DFT results

According to PET-OMat-S+D3(BJ) (machine-learned potential), Hg4CdSe4Te (Imm2) has a min. optical phonon freq. at Γ (imag. as negative) of 16.77 cm^-1.